Simulation summary

r2SCAN+rVV10 gives triclinic ReTe2 (P-1) a density of 9.47 g/cm³ and a cohesive energy of 4.44 eV/atom. Experimentally, ReTe2 (orthorhombic, Pbca) has a density of 9.712 g/cm³ (X-ray density).
r2SCAN+rVV10 predicts that tetragonal BiCdO2Cl (I4mm) has a density of 7.31 g/cm³ and a cohesive energy of 3.51 eV/atom.
DFT-r2SCAN gives TiCoAs (Pnma) a density of 7.57 g/cm³, a cohesive energy of 4.86 eV/atom and a states at Fermi level of 0.189 per eV per atom.
DFT-PBE predicts that tetragonal Ba2TeBr2Cl (I4/mmm) has a density of 4.31 g/cm³, an energy above competing phases of 66 meV/atom and a cohesive energy of 3.76 eV/atom.
r2SCAN+U gives monoclinic Fr3NiCl5 (C2/m) a density of 4.64 g/cm³ and an energy above competing phases of 36 meV/atom.
DFT-r2SCAN gives GdNiC2 (Cc) a density of 8.03 g/cm³, an energy above competing phases of 19 meV/atom, a cohesive energy of 6.34 eV/atom and a states at Fermi level of 0.22 per eV per atom.
DFT-r2SCAN predicts that trigonal NbO2F (P3121) has a density of 3.97 g/cm³, an energy above competing phases of -41 meV/atom and a cohesive energy of 6.35 eV/atom. As measured, NbO2F (Pm-3m) has a density of 4 g/cm³.
r2SCAN+U gives VO (P3m1) a density of 5.42 g/cm³ and an energy above competing phases of 101 meV/atom. Measurements on VO (Fm-3m) find a density of 5.55 g/cm³ (298 K).